Computed values

At the GAM level, ordered In0.2Al0.8P0.8Sb0.2 (space group R3m, no. 160) shows a formation energy of 0.11 eV per atom.
According to PET-OMAD-S (machine-learned potential), In1 La2 N1 Y1 (space group P4/mmm, no. 123) has a formation energy of -0.92 eV per atom.
At the SevenNet-l3i5 (machine-learned potential) level, CaSiO2S (space group P4mm) shows a formation energy of -2.16 eV per atom.
According to HSE, Cu3 La2 Zn1 (space group Pmm2, no. 25) (remark: doubtful: it includes the strain energy of another functional's geometry) has a formation energy of -0.23 eV per atom.
According to GGA-PBEsol, Ga1 Rh6 Sn1 (space group Cmmm, no. 65) has a formation energy of -0.28 eV per atom.
According to MS-B86bl, Al2 As4 Sr3 (space group C2/c, no. 15) (remark: doubtful: it includes the strain energy of another functional's geometry) has a formation energy of -1.00 eV per atom.
According to rev-vdW-DF2, Ag1 Cs2 Nb1 Se4 (space group Fddd, no. 70) has a formation energy of -0.96 eV per atom.
At the AM05 level, C3 Si2 Zr1 (space group Imm2, no. 44) shows a formation energy of -0.03 eV per atom.
At the SevenNet-l3i5 (machine-learned potential) level, wurtzite-stannite ZnAg2SiS4 shows a formation energy of -0.49 eV per atom.
At the DFT-LDA level, C1 Si3 (space group P3m1, no. 156) (remark: doubtful: it includes the strain energy of another functional's geometry) shows a formation energy of 0.30 eV per atom.
At the GAM level, ordered TaAs0.25P1.75 (space group P1, no. 1) shows a formation energy of -0.33 eV per atom.
According to HSE, CdMgSn (space group P4/nmm) (remark: doubtful: it includes the strain energy of another functional's geometry) has a formation energy of -0.06 eV per atom.
At the PET-OMAD-S (machine-learned potential) level, Ag4 Au1 Ca1 (space group R3m, no. 160) shows a formation energy of -0.24 eV per atom.
According to DFT-LDA, ordered Cd0.4Hg0.4Zn0.2S (space group Cm, no. 8) has a formation energy of -0.60 eV per atom.
At the rVV10 level, Hg2AtBr3 (space group Cm) shows a formation energy of -0.59 eV per atom.
At the r2SCAN+rVV10 level, Hg2 Mg2 Sr1 (space group I4/mmm, no. 139) shows a formation energy of -0.40 eV per atom.
At the rev-vdW-DF2 level, Ag1 Cu1 In2 S1 Se3 (space group P1, no. 1) (remark: doubtful: it includes the strain energy of another functional's geometry) shows a formation energy of -0.41 eV per atom.
At the r²SCAN level, Al1 Au3 Pd4 (space group I4/mmm, no. 139) shows a formation energy of -0.38 eV per atom.
According to r²SCAN, Cd1 Mg4 O6 Zn1 (space group P-3m1, no. 164) has a formation energy of -2.46 eV per atom.
According to PET-OMat-S (machine-learned potential), Mo3 V5 (space group Pmm2, no. 25) has a formation energy of -0.08 eV per atom.
According to MACE-MPA-0 (machine-learned potential), Cu4 Pd1 (space group I4/m, no. 87) has a formation energy of -0.08 eV per atom.
At the GGA-PBEsol level, Co2CuAl (space group Fm-3m) shows a formation energy of -0.15 eV per atom.
According to GGA-PBEsol, Al1 Ga2 P2 Sb1 (space group Cm, no. 8) has a formation energy of -0.32 eV per atom.
According to HSE, Br1 H4 I1 Rb6 (space group C2/m, no. 12) has a formation energy of -0.69 eV per atom.
At the r²SCAN level, ordered ThNBr0.25Cl0.75 (space group I4mm, no. 107) shows a formation energy of -2.40 eV per atom.
According to r²SCAN, Y3Pt2Ga (space group P4/mmm) has a formation energy of -1.09 eV per atom.
At the r2SCAN+D3(BJ)-ATM level, Li2 Sb1 Se2 Te2 Y1 (space group P2/m, no. 10) (remark: doubtful: it includes the strain energy of another functional's geometry) shows a formation energy of -1.14 eV per atom.
According to DFT-LDA, D019 Ti3Ga (space group P6_3/mmc, no. 194) (remark: doubtful: it includes the strain energy of another functional's geometry) has a formation energy of -0.35 eV per atom.
According to LAK, ordered AlP0.2Sb0.8 (space group I-4, no. 82) has a formation energy of -0.32 eV per atom.
At the HSE level, Ag1 Al6 Cu1 (space group Cmmm, no. 65) (remark: doubtful: it includes the strain energy of another functional's geometry) shows a formation energy of -0.03 eV per atom.
At the SevenNet-0 (machine-learned potential) level, EuRhSi (space group P4/nmm) shows a formation energy of -0.92 eV per atom.
According to DFT-LDA, ordered Hg0.25Mg0.75Te0.5Se0.5 (space group Cmm2, no. 35) (remark: doubtful: it includes the strain energy of another functional's geometry) has a formation energy of -0.79 eV per atom.